Computed values

According to DFT (r2SCAN), near-interface W_Ga with added F in a-SiO$_2$/a-InGaZnO$_4$ (model 2) (2.5 Å into the a-InGaZnO$_4$ from interface 1) (remark: one site in one model; one charge is only metastable; the glass itself may hold the carrier; includes a wider rearrangement of the stack; the same calculation in HSE06 missed its lab check) has a trap energy E$_T$ − E$_V$ for the +2/+1 transition, with respect to the a-InGaZnO$_4$ valence band of 1.85 eV.
At the TASK level, near-interface oxygen vacancy in a-Al$_2$O$_3$/a-InGaZnO$_4$ (2.4 Å deep in the a-InGaZnO$_4$ layer measured from interface 1, bonded to 2 Ga and 1 Zn) (remark: one site in one model; a metastable level in HSE06; the glass itself may hold the carrier; a nearby site is lower; a lower state of another sort isn't counted; not converged with the cell's size; a lower structure may be missing; the same calculation in HSE06 missed its lab check) shows a trap energy E$_T$ − E$_V$ for the +2/+1 transition, with respect to the a-InGaZnO$_4$ valence band of 2.25 eV.